Simulation summary

With MEAM (force field), we obtain for tetragonal Ti₃Co₂ in P4/mmm a volume of 13.5 Å3/atom. Calculations on tetragonal IrIn₂O₆ in P4₂/mnm with DFT-r2SCAN yield a volume of 12.3 Å3/atom.